Simulation summary

Calculations on the Mg-Sc pair (MgHf–ScHf) in hafnium dioxide (space group Pca2₁, No. 29) (charge 0, spin 1/2, about C1 symmetry, nucleus: Hf with 7 O at 2.05 to 2.21 Å, 2.16 Å from the atom with the most spin) with r2SCAN on HSE06 geometries (remark: a lower, rearranged state exists; the electron may be partly the host's own) yield a net spin on the atom (in its Voronoi cell) of -0.015 electrons.
With r2SCAN on HSE06 geometries, we obtain for Mg on Si's site next to vanadium (V, which isn't a vacancy) on Si's site in 4H-SiC (space group P63mc) (4H polytype, charge 0, spin 1/2, on the hexagonal site of Si and the quasi-cubic site of Si, about C1 symmetry, nucleus: C with 4 Si at 1.88 to 1.90 Å, 2.89 Å from the atom with the most spin) a net spin on the atom (in its Voronoi cell) of 0.082 electrons.